GGA-PBE gives α-Sn (Fd-3m) (-1% biaxial strain in the (001) plane) an electronic DOS in a window of about ±0.2 eV centered on the Fermi energy of 0.060 states/eV per atom.
LAK gives PtRuZrSi2 (#119) (at the lattice parameters of ZrRuNiSi2) an electronic DOS in a window of about ±0.2 eV centered on the Fermi energy of 0.317 states/eV per atom.
SCAN predicts that rock salt ZrC (under 16 GPa) has an electronic DOS in a window of about ±0.2 eV centered on the Fermi energy of 0.130 states/eV per atom.
PW91 predicts that MoSb (#187) has an electronic DOS in a window of about ±0.2 eV centered on the Fermi energy of 0.471 states/eV per atom and a mean carrier speed at the Fermi energy of 5.342 10⁵ m/s.
GGA-PBE gives AuCu3-type In3Y (#221) an electronic DOS in a window of about ±0.2 eV centered on the Fermi energy of 0.450 states/eV per atom and a mean carrier speed at the Fermi energy of 7.370 10⁵ m/s.
LDA predicts that HfTi2C3 (#139) (at the lattice parameters of Ti2VC3) has an electronic DOS in a window of about ±0.2 eV centered on the Fermi energy of 0.121 states/eV per atom.
optB88-vdW predicts that Li2RhGa (F-43m) (on the lattice of Li2AuGa) has an electronic DOS in a window of about ±0.2 eV centered on the Fermi energy of 0.376 states/eV per atom and a mean carrier speed at the Fermi energy of 6.923 10⁵ m/s.
r²SCAN+SOC predicts that L21 SnNi2Mg has an electronic DOS in a window of about ±0.2 eV centered on the Fermi energy of 0.478 states/eV per atom and a mean carrier speed at the Fermi energy of 6.692 10⁵ m/s.
SCAN predicts that B11 TiAu (P4/nmm) has an electronic DOS in a window of about ±0.2 eV centered on the Fermi energy of 0.504 states/eV per atom and a mean carrier speed at the Fermi energy of 4.155 10⁵ m/s.
PW91 gives VZrSi2 (#123) an electronic DOS in a window of about ±0.2 eV centered on the Fermi energy of 0.757 states/eV per atom and a mean carrier speed at the Fermi energy of 2.943 10⁵ m/s.
GGA-PBEsol predicts that TaNbC2 (P-6m2) has an electronic DOS in a window of about ±0.2 eV centered on the Fermi energy of 0.807 states/eV per atom, a mean carrier speed at the Fermi energy of 3.423 10⁵ m/s, a polycrystalline shear modulus in the Voigt-Reuss-Hill approximation of 125.3 GPa, a Hill-averaged Young's modulus of 329.8 GPa, an elastic modulus C11 of 503.0 GPa and an elastic modulus C12 of 187.5 GPa.
r²SCAN gives ZnLa (#221) (at the lattice parameters of LaCd) an electronic DOS in a window of about ±0.2 eV centered on the Fermi energy of 1.216 states/eV per atom and a mean carrier speed at the Fermi energy of 3.238 10⁵ m/s.
r²SCAN gives CaF2-type Ga2Pt an electronic DOS in a window of about ±0.2 eV centered on the Fermi energy of 0.353 states/eV per atom and a mean carrier speed at the Fermi energy of 11.31 10⁵ m/s.
SCAN gives BePd (#221) (at the lattice parameters of PdCu) an electronic DOS in a window of about ±0.2 eV centered on the Fermi energy of 0.458 states/eV per atom and a mean carrier speed at the Fermi energy of 6.182 10⁵ m/s.
GGA-PBEsol predicts that B2 GaRu (#221) has an electronic DOS in a window of about ±0.2 eV centered on the Fermi energy of 0.888 states/eV per atom, a mean carrier speed at the Fermi energy of 4.823 10⁵ m/s, a polarization-averaged intraband plasma energy of 7.540 eV and an orientationally averaged ρλ figure of merit of 5.708 10⁻¹⁶ Ω m².
GGA-PBEsol predicts that L21 InAu2Zr has an electronic DOS in a window of about ±0.2 eV centered on the Fermi energy of 0.345 states/eV per atom, a polycrystalline shear modulus in the Voigt-Reuss-Hill approximation of 31.61 GPa, a Hill-averaged Young's modulus of 88.34 GPa, an elastic modulus C11 of 156.6 GPa, an elastic modulus C12 of 136.7 GPa and an elastic modulus C44 of 65.13 GPa.